[PBE0-D3(BJ)//ωB97X-D3(BJ)] intermediate of the gas-phase ligand exchange Cu(hfac)(cod) + AlH3 → CuH(cod) + AlH2(hfac), singlet, with both the old and the new bonds; cod: 1,5-cyclooctadiene, hfac: hexafluoroacetylacetonate (remark: not checked against measurements): relative enthalpy at 298 K (vs. separated reactants) = -140.5 kJ/mol
[hybrid DFT (HSE06)] Al7BN8 [Cm], interstitial Mo, an ordered alloy (remark: a lower state may be missing; less sure for a partly filled d or f shell; an unsure finite-size correction; a charge may not be stable; the host's gap may be too narrow; this method missed its lab check): transition level ε(4+/5+) measured from the VBM = 0.90 eV, transition level ε(4+/5+) measured down from the CBM = 4.15 eV
[DFT (r2SCAN)] ZrSi2 [Cmcm], Ar trapped at a vacancy of Zr, Ar next to 10 Si (remark: rough, from a coarse k-mesh): defect relaxation volume = 11.2 Å³
[r²SCAN-D4/SMD//B3LYP-D4] aqueous cleavage of the Si-O bond of SiF-O at a bridgehead of the cage Si(OSiH2O)3SiH (a cluster model of SiO2) by H3PO4, 1 M etchant, 3 more waters treated explicitly, associative channel (remark: this method missed its lab check): largest free energy barrier at 25 °C measured from the reactants or any preceding minimum = 57.8 kJ/mol, log10 k (Eyring, per bond, k in s⁻¹, 25 °C, 1 M etchant) = 2.7
[r²SCAN on HSE06 geometries] alpha-Al2O3 [R-3c, rhombohedral], Ca_Al–C_Al complex, charge +1, spin 1/2, about C1 symmetry, nucleus: O with 4 Al at 1.87 to 2.04 Å, 2.74 Å from the atom with the most spin (remark: a lower, rearranged state exists): ¹⁷O CQ = 1.41 MHz, atomic spin population (Voronoi partitioning) = 0.038 electrons
[optB88-vdW on rev-vdW-DF2 geometries] clean (100) facet of TiN, ordered monolayer of the phosphonic acid C11H23O3P (R-PO(OH)2 → RPO3H* + ½ H2, R = undec-10-enyl), Γ = 3.2 molecules nm⁻², 2/cell (remark: not checked against measurements; noisy by about 0.05 eV): bare-surface work function Φ0 = 3.19 eV
[HSE06 on r²SCAN geometries] amorphous InGaZnO_x (In/Ga/Zn molar ratio 3/2/1), O atom (bonded to 3 In and 1 Ga at 1.90 to 2.32 Å), non-defective cell, melt-quench realization 4 (remark: such values missed their lab check; a learned potential made the glass): ¹⁷O C_Q = 4.67 MHz
[r²SCAN on HSE06 geometries] InGaZnO4 [P2/m], W on In's site next to a vacancy of Ga, Ga and Zn ordered in rows, charge -1, spin 1/2, on the In site with 6 O at a mean 2.19 Å, about C1 symmetry, nucleus: In with 6 O at 2.12 to 2.26 Å, 3.34 Å from the atom with the most spin (remark: sensitive to the k-mesh; the isotropic part lacks core polarization): isotropic hyperfine coupling constant a_iso for ¹¹⁵In = 421 MHz, ¹¹⁵In anisotropic HF coupling A_aniso (A∥ = A_iso + 2A_aniso) = 4.49 MHz